First-principles data

D03 Fe3Si, under uniaxial strain of -1.5% in the [111] direction | DFT-PBEsol | density of states within about 0.2 eV of the Fermi level: 0.929 states/eV per atom | mean Fermi velocity: 1.984 10⁵ m/s | spin polarisation near the Fermi level: 17.90 % | largest spin moment on one atom: 2.465 μB | uniaxial stress, positive in tension: -6.419 GPa; vs measured: unstrained Fe3Si (DO3, Fm-3m): ordered moment 2.2 μB (for Fe, B site)
TiCo4Al5 in No. 123 | OFR2 | density of states within about 0.2 eV of the Fermi level: 0.441 states/eV per atom
V2SiAs2S2 in P-6m2 | LAK | density of states within about 0.2 eV of the Fermi level: 0.605 states/eV per atom
Ba2PtPdPb4 in Amm2, on the lattice of Ba2PtPdSn4 | MS-B86bl | density of states within about 0.2 eV of the Fermi level: 0.398 states/eV per atom
Fe2CoPd in No. 139, at the lattice parameters of Fe2CoNi | vdW-DF2 | density of states within about 0.2 eV of the Fermi level: 1.001 states/eV per atom | mean Fermi velocity: 2.916 10⁵ m/s | spin polarisation near the Fermi level: -46.92 % | largest spin moment on one atom: 2.620 μB
Ca3LaSe4 in No. 65 | DFT-HSE06 | density of states within about 0.2 eV of the Fermi level: 0.225 states/eV per atom
Pd2AuTe6 in No. 162, biaxially strained by +1.2% in the (0001) plane | r2SCAN+rVV10 | density of states within about 0.2 eV of the Fermi level: 0.501 states/eV per atom | energy relative to the unstrained cell: 2.501 meV/atom | mean in-plane stress, positive in tension: 1.394 GPa
HfSe3 in No. 11, biaxially strained by -3% in the (001) plane | r2SCAN+D3(BJ) | density of states within about 0.2 eV of the Fermi level: 0.086 states/eV per atom | energy relative to the unstrained cell: 19.76 meV/atom | mean in-plane stress, positive in tension: -4.663 GPa
Sc4As2SbSe in No. 10, biaxially strained by +3.6% in the (001) plane | DFT-r2SCAN | density of states within about 0.2 eV of the Fermi level: 0.308 states/eV per atom | energy relative to the unstrained cell: 25.52 meV/atom | mean in-plane stress, positive in tension: 5.093 GPa
RuIr2Ge in No. 225 | GW (G0W0 from PBEsol) | density of states within about 0.2 eV of the Fermi level: 1.848 states/eV per atom | spin polarisation near the Fermi level: -33.59 %
ScTiNi in No. 189 | r2SCAN+rVV10 | density of states within about 0.2 eV of the Fermi level: 0.613 states/eV per atom
MgRuCuZn in No. 47 | AM05 | density of states within about 0.2 eV of the Fermi level: 0.435 states/eV per atom | mean Fermi velocity: 4.258 10⁵ m/s